{"formula": "Zr", "sg": "P63/mmc", "case": "P on Zr's site at the I2 stacking fault on (0001)", "xc": "RPBE on r²SCAN geometries", "remark": "not checked against measurements", "E_seg at the site nearest the fault plane, negative for binding [eV]": -0.446}
{"formula": "cubic Pt", "sg": "Fm-3m", "case": "substitutional Te on the Pt site at the (111) intrinsic stacking fault", "xc": "RPBE on r²SCAN geometries", "remark": "not checked against measurements", "E_seg at the site nearest the fault plane, negative for binding [eV]": -0.273}
{"formula": "hexagonal Ru", "sg": "P6_3/mmc", "case": "Sn replacing Ru at the I_2 fault, (0001) plane,", "xc": "r2SCAN meta-GGA", "remark": "not checked against measurements; the reference site may not be converged", "E_seg at the site nearest the fault plane, negative for binding [eV]": -0.830}
{"formula": "cubic NiAl", "sg": "Pm-3m", "case": "Ni_Al at the (112) APB, one half-crystal displaced by 1/2[11-1] relative to the other", "xc": "PBEsol on r²SCAN geometries", "remark": "not checked against measurements", "E_seg at the site nearest the fault plane, negative for binding [eV]": -0.553}
{"formula": "cubic Rh", "sg": "Fm-3m", "case": "substitutional Li on the Rh site at the (111) intrinsic stacking fault", "xc": "r2SCAN meta-GGA", "remark": "not checked against measurements", "E_seg at the site nearest the fault plane, negative for binding [eV]": -0.235}
{"formula": "cubic Ag", "sg": "Fm-3m", "case": "substitutional Cu on the Ag site at the maximum of the generalized stacking fault energy (GSFE) curve for 1/6[11-2] slip on the (111) plane", "xc": "PBEsol on r²SCAN geometries", "remark": "not checked against measurements", "E_seg at the site nearest the fault plane, negative for binding [eV]": 0.009, "segregation energy at the lowest-energy site near the fault (negative = bound) [eV]": 0.001}
{"formula": "cubic W", "sg": "Im-3m", "case": "substitutional Re on the W site at the maximum of the generalized stacking fault energy (GSFE) curve for 1/2[1-11] slip on the (110) plane", "xc": "PBEsol on r²SCAN geometries", "remark": "not checked against measurements", "E_seg at the site nearest the fault plane, negative for binding [eV]": -0.234}
{"formula": "hexagonal InN", "sg": "P6_3mc", "case": "Zr replacing In at the I_2 fault, (0001) plane,, net charge +1 e", "xc": "HSE06 on r²SCAN geometries", "remark": "not checked against measurements", "dopant segregation energy at the site closest to the fault plane, taken from the side of the polar fault with the lower dopant energy, negative values meaning segregation is favored [eV]": 0.172, "dopant segregation energy at the most favorable site near the fault, taken from the side of the polar fault with the lower dopant energy, negative values meaning segregation is favored [eV]": -0.002}
{"formula": "cubic Nb", "sg": "Im-3m", "case": "substitutional Se on the Nb site at the maximum of the generalized stacking fault energy (GSFE) curve for 1/2[1-11] slip on the (110) plane", "xc": "PBEsol on r²SCAN geometries", "remark": "not checked against measurements", "E_seg at the site nearest the fault plane, negative for binding [eV]": -0.413}
{"formula": "one H atom filling a single Si vacancy 0.6 Å beneath the Co/Si-terminated (100) facet of CoSi", "case": "H sits at the side of the vacancy, whose formation is included", "xc": "BEEF-vdW on rescaled rev-vdW-DF2 geometries", "remark": "the same calculation in rev-vdW-DF2 missed its lab check on pure metals", "segregation energy relative to the equivalent site 4.4 Å below the surface (negative if this site is favored) [eV]": -0.29}
{"formula": "B_Ti in C49-TiSi2(021) (Si termination, site depth 1.3 Å)", "case": "axes a < c < b, B relaxes off the site", "xc": "RPBE on rescaled rev-vdW-DF2 geometries", "remark": "the same calculation in rev-vdW-DF2 missed its lab check on pure metals; the real surface would probably be partly covered by its own adatoms; a host atom moved far off its site; metastable, as a structure with a displaced host atom lies lower; reference state: a host atom moved far off its site", "segregation energy relative to the equivalent site 4.5 Å below the surface (negative if this site is favored) [eV]": -0.82}
{"formula": "cubic Ge", "sg": "Fd-3m", "case": "substitutional Pb on the Ge site at the (111) intrinsic stacking fault, net charge 0 e", "xc": "HSE06 on r²SCAN geometries (VASP)", "remark": "not checked against measurements", "E_seg at the site nearest the fault plane, negative for binding [eV]": -0.050}
{"formula": "cubic Al", "sg": "Fm-3m", "case": "substitutional As on the Al site at the (111) intrinsic stacking fault", "xc": "PBEsol on rescaled r²SCAN geometries (VASP)", "remark": "not checked against measurements", "E_seg at the site nearest the fault plane, negative for binding [eV]": -0.090}
{"formula": "cubic Cu", "sg": "Fm-3m", "case": "indium at a substitutional copper site at the extrinsic stacking fault on the (111) plane", "xc": "r2SCAN meta-GGA", "remark": "not checked against measurements", "E_seg at the site nearest the fault plane, negative for binding [eV]": -0.055}
{"formula": "cubic CdTe", "sg": "F-43m", "case": "Hg solute atom at an Cd lattice site, coherent TB on (111),, rotation twin, q = 0", "xc": "HSE06 on r²SCAN geometries", "remark": "not checked against measurements", "E_seg at the site nearest the fault plane, negative for binding [eV]": 0.002, "segregation energy at the lowest-energy site near the fault (negative = bound) [eV]": 0.001}
{"formula": "cubic BP", "sg": "F-43m", "case": "Mg solute atom at an B lattice site, coherent TB on (111),, rotation twin, q = -1", "xc": "PBEsol on rescaled r²SCAN geometries (VASP)", "remark": "not checked against measurements; uncertain by about 0.005 eV from the potential step across the fault", "dopant segregation energy at the site closest to the fault plane, taken from the side of the polar fault with the lower dopant energy, negative values meaning segregation is favored [eV]": -0.086, "dopant segregation energy at the most favorable site near the fault, taken from the side of the polar fault with the lower dopant energy, negative values meaning segregation is favored [eV]": -0.193}
{"formula": "cubic InP", "sg": "F-43m", "case": "Bi solute atom at an P lattice site, coherent TB on (111),, rotation twin, q = 0", "xc": "PBEsol on rescaled r²SCAN geometries (VASP)", "remark": "not checked against measurements", "E_seg at the site nearest the fault plane, negative for binding [eV]": -0.008}
{"formula": "hexagonal SiC", "sg": "P6_3mc", "case": "He occupying an interstitial site at a (4,1) stacking fault lying in the (0001) plane, 4H polytype, Zhdanov notation read towards the Si face, charge state 0", "xc": "r²SCAN (VASP)", "remark": "not checked against measurements", "minimum segregation energy over sites in or beside the fault (negative for attraction) [eV]": -0.009}
{"formula": "cubic InAs", "sg": "F-43m", "case": "Te solute atom at an As lattice site, coherent TB on (111),, rotation twin, q = +1", "xc": "r2SCAN meta-GGA", "remark": "not checked against measurements", "dopant segregation energy at the site closest to the fault plane, taken from the side of the polar fault with the lower dopant energy, negative values meaning segregation is favored [eV]": -0.014}
{"formula": "RuAl", "sg": "Pm-3m", "case": "Hf on Al's site at the antiphase boundary on (110), with a shift of 1/2[1-11], after sliding sideways from the ideal structure", "xc": "r2SCAN meta-GGA", "remark": "not checked against measurements", "E_seg at the site nearest the fault plane, negative for binding [eV]": -0.042}
{"formula": "cubic ZnSe", "sg": "F-43m", "case": "I solute atom at an Se lattice site, coherent TB on (111),, rotation twin, q = +1", "xc": "HSE06 on r²SCAN geometries", "remark": "not checked against measurements", "dopant segregation energy at the site closest to the fault plane, taken from the side of the polar fault with the lower dopant energy, negative values meaning segregation is favored [eV]": -0.008}
{"formula": "hexagonal AlN", "sg": "P6_3mc", "case": "B replacing Al at the I_2 fault, (0001) plane,, net charge 0 e", "xc": "HSE06 on r²SCAN geometries", "remark": "not checked against measurements", "E_seg at the site nearest the fault plane, negative for binding [eV]": 0.090, "segregation energy at the lowest-energy site near the fault (negative = bound) [eV]": -0.004}
{"formula": "cubic Mo", "sg": "Im-3m", "case": "substitutional W on the Mo site at the maximum of the generalized stacking fault energy (GSFE) curve for 1/2[1-11] slip on the (110) plane", "xc": "r2SCAN meta-GGA", "remark": "not checked against measurements", "E_seg at the site nearest the fault plane, negative for binding [eV]": 0.055, "segregation energy at the lowest-energy site near the fault (negative = bound) [eV]": 0.003, "change in fault energy per 1% of sites, estimated for a dilute random solid solution [mJ/m²]": 4.1}
{"formula": "cubic IrAl", "sg": "Pm-3m", "case": "W_Ir at the (110) APB, 1/2[1-11] translation, with the structure then moved off ideal parallel to the fault plane", "xc": "RPBE on r²SCAN geometries", "remark": "not checked against measurements; the reference site may not be converged; the guest's magnetic state differs between sites", "E_seg at the site nearest the fault plane, negative for binding [eV]": 0.086}
{"formula": "ZnO", "sg": "P63mc", "case": "Be on Zn's site at the inversion domain boundary of the type IDB* on (10-10), charge 0", "xc": "PBEsol on r²SCAN geometries", "remark": "not checked against measurements", "E_seg at the site nearest the fault plane, negative for binding [eV]": -0.039, "segregation energy at the lowest-energy site near the fault (negative = bound) [eV]": -0.085}
{"formula": "C_Rh substitutional defect 0.8 Å beneath the Si-terminated MnP-type RhSi(011) surface", "case": "lattice parameters b < a < c, C moves off the lattice site on relaxation", "xc": "RPBE on rescaled rev-vdW-DF2 geometries", "remark": "the same calculation in rev-vdW-DF2 missed its lab check on pure metals; reference state: a whole plane shifted sideways, so it may depend on the slab's size", "segregation energy relative to the equivalent site 3.3 Å below the surface (negative if this site is favored) [eV]": 0.04}
{"formula": "cubic BN", "sg": "F-43m", "case": "substitutional Cd on the B site at the (111) intrinsic stacking fault, net charge -1 e", "xc": "HSE06 on r²SCAN geometries", "remark": "not checked against measurements", "dopant segregation energy at the site closest to the fault plane, taken from the side of the polar fault with the lower dopant energy, negative values meaning segregation is favored [eV]": -0.538}
{"formula": "GaP", "sg": "F-43m", "case": "Se on P's site at the coherent twin boundary on (111), a rotation twin, charge +1", "xc": "r²SCAN (VASP)", "remark": "not checked against measurements; uncertain by about 0.005 eV from the potential step across the fault", "dopant segregation energy at the site closest to the fault plane, taken from the side of the polar fault with the lower dopant energy, negative values meaning segregation is favored [eV]": -0.026}
{"formula": "cubic GaSb", "sg": "F-43m", "case": "substitutional Si on the Ga site at the (111) intrinsic stacking fault, net charge +1 e", "xc": "PBEsol on r²SCAN geometries", "remark": "not checked against measurements", "dopant segregation energy at the site closest to the fault plane, taken from the side of the polar fault with the lower dopant energy, negative values meaning segregation is favored [eV]": -0.011}
{"formula": "Au", "sg": "Fm-3m", "case": "Pd on Au's site at the intrinsic stacking fault on (111)", "xc": "RPBE on rescaled r²SCAN geometries (VASP)", "remark": "not checked against measurements", "E_seg at the site nearest the fault plane, negative for binding [eV]": 0.048, "segregation energy at the lowest-energy site near the fault (negative = bound) [eV]": 0.004}
{"formula": "cubic Al3Sc", "sg": "Pm-3m", "case": "Cr substituting for Al at the (111) superlattice intrinsic stacking fault (SISF), one half-crystal displaced by 1/3[-1-12] relative to the other", "xc": "RPBE on r²SCAN geometries", "remark": "not checked against measurements", "E_seg at the site nearest the fault plane, negative for binding [eV]": -0.166}
{"formula": "cubic Ir", "sg": "Fm-3m", "case": "substitutional Rh on the Ir site at the maximum of the generalized stacking fault energy (GSFE) curve for 1/6[11-2] slip on the (111) plane", "xc": "r2SCAN meta-GGA", "remark": "not checked against measurements", "E_seg at the site nearest the fault plane, negative for binding [eV]": -0.057, "change in fault energy per 1% of sites, estimated for a dilute random solid solution [mJ/m²]": -1.8}